DFT results

Crystal; Case; Theory; Remark; Segregation energy from the film's middle (negative if favorable) [eV per La]
a free-standing (001) film of 6 cation layers cut from monoclinic (P21/c) ZrO2; 2×1 cell, bare, doped with 2 La for Zr and 1 O vacancy per 54 Å² cell, dopants in the outermost cation layer; r2SCAN on r2SCAN+rVV10 geometries; "the same calculation in r2SCAN+rVV10 missed its lab check; includes a lasting rearrangement of the host; the doped film is only metastable with the dopants in the middle"; -1.036